Calculated properties

monoclinic (P21/c) Hf0.25Zr0.75O2 with uncompensated vacancies on 4.69% of the O sites, stress-free, one quasi-random Zr24Hf8O61 cell by hybrid DFT (HSE06) (remark: not checked against measurements) => calculated band gap (counting any defect levels) 1.6 eV
antipolar o-Hf$_{0.5}$Zr$_{0.5}$O$_{2}$ (Pbca) with 6.25% Y cation substitution compensated by 1.56% vacancies on the O sublattice, film constrained in plane to the (111) net of the polar phase, biaxially strained by 0%, own lowest-energy orientation, alloy modeled by one Hf$_{15}$Zr$_{15}$Y$_{2}$O$_{63}$ SQS by HSE06 on r2SCAN+rVV10 geometries (remark: not checked against measurements) => calculated band gap (counting any defect levels) 5.0 eV
180° ferroelectric domain wall lying in the (10-10) plane of wurtzite ZnO, IDB* model of the zigzag inversion domain boundary, ε$_{11}$ = ε$_{22}$ = +5% (3 = polar axis) by HSE06 on r2SCAN+rVV10 geometries (remark: not checked against measurements; small changes of the gap are unreliable) => calculated band gap (of a single domain, on the supercell's k-mesh) 2.5 eV, calculated band gap (with the walls, on the supercell's k-mesh) 2.5 eV, valence band edge relative to a single domain's 0.01 eV, conduction band edge relative to a single domain's 0.01 eV
perovskite SrTiO$_{3}$ with 1 Ti replaced by Hf in a supercell of 4 formula units, (111)-oriented film under -2% biaxial strain, space group P1 by HSE06 on r2SCAN+rVV10 geometries (remark: not checked against measurements; for one orientation of the dopants) => calculated band gap 3.6 eV
anatase TiO2 with 1 Mg for Ti and 2 interstitial H in 16 formula units, lowest arrangement found, stress-free, space group P1 by DD-PBE0 on r2SCAN+rVV10 geometries (remark: not checked against measurements) => calculated band gap 3.6 eV
tetragonal (P42/nmc) Hf0.5Zr0.5O2 with S on 6.25% of the anion sites, fully relaxed, single Hf$_{16}$Zr$_{16}$O$_{60}$S$_{4}$ SQS by hybrid DFT (HSE06) (remark: not checked against measurements; the tetragonal cell is distorted, and is tetragonal only on average) => calculated band gap (counting any defect levels) 3.6 eV
vacancy-compensated Er-doped Pca2₁ HfO$_{2}$, Er on 6.25% of cation sites and vacancies on 1.56% of O sites, (111)-oriented film at 0% biaxial strain, single Hf$_{30}$Er$_{2}$O$_{63}$ special quasirandom structure by r2SCAN+rVV10 (remark: not checked against measurements; 4f levels left out) => calculated band gap (counting any defect levels) 3.8 eV
anatase TiO2 with 5 Hf for Ti in 8 formula units, one quasi-random cell, stress-free, space group P2 by HSE06 on r2SCAN+rVV10 geometries (remark: not checked against measurements) => calculated band gap 4.5 eV
gadolinium–silicon co-doped tetragonal ZrO$_{2}$ (P42/nmc), on 12.5% and 6.25% of cation sites respectively, with 3.12% of O sites vacant as compensation, fully relaxed, single Zr$_{26}$Gd$_{4}$Si$_{2}$O$_{62}$ SQS by HSE06 on r2SCAN+rVV10 geometries (remark: not checked against measurements; the tetragonal cell is distorted, and is tetragonal only on average; 4f levels left out) => calculated band gap (counting any defect levels) 5.3 eV
monoclinic (P21/c) Hf0.5Zr0.5O2 with Al on 6.25% of the cation sites and compensating vacancies on 1.56% of the O sites, clamped to the polar phase's (001) plane at -2% biaxial strain, in its own lowest orientation, one quasi-random Hf15Zr15Al2O63 cell by HSE06 on r2SCAN+rVV10 geometries (remark: not checked against measurements) => calculated band gap (counting any defect levels) 5.3 eV
In/W co-substituted rutile TiO$_{2}$ (2 In and 1 W per 8 f.u., each replacing one Ti), minimum-energy arrangement among those tried, cell and ions relaxed to zero stress, Imm2 by DD-PBE0 on r2SCAN+rVV10 geometries (remark: not checked against measurements) => calculated band gap 3.7 eV
tetragonal (P42/nmc) ZrO2 with Lu on 6.25% of the cation sites and compensating vacancies on 1.56% of the O sites, clamped to the polar phase's (111) plane at +2% biaxial strain, in its own lowest orientation, one quasi-random Zr30Lu2O63 cell by HSE06 on r2SCAN+rVV10 geometries (remark: not checked against measurements; the tetragonal cell is distorted, and is tetragonal only on average) => calculated band gap (counting any defect levels) 5.6 eV
samarium-doped tetragonal Hf$_{0.5}$Zr$_{0.5}$O$_{2}$ (space group P42/nmc) with Sm on 6.25% of its cation sites and compensating vacancies on 1.56% of its O sites, fully relaxed, single Hf$_{15}$Zr$_{15}$Sm$_{2}$O$_{63}$ SQS by DFT (r2SCAN) (remark: not checked against measurements; the tetragonal cell is distorted, and is tetragonal only on average; 4f levels left out) => calculated band gap (counting any defect levels) 4.5 eV
rutile modification of TiO$_{2}$, (110) film clamped to the lattice of RhO2, space group Cmm2 by HSE06 on r2SCAN+rVV10 geometries (remark: not checked against measurements) => calculated band gap 3.5 eV
layered hexagonal (held flat) AlN with Zn on 25% of the cation sites and Ti on 25% of the cation sites, stress-free, one quasi-random Al24Zn12Ti12N48 cell by HSE06 on r2SCAN+rVV10 geometries (remark: this method missed its lab check) => calculated band gap (counting any defect levels) 1.5 eV
a bilayer of WSSe (S-W-Se from the bottom) on WSe2 in AbA CaC stacking, sites lettered from the bottom, anions in capitals, strained to a common lattice by HSE06 on r2SCAN+rVV10 geometries (remark: not checked against measurements) => calculated band gap 1.2 eV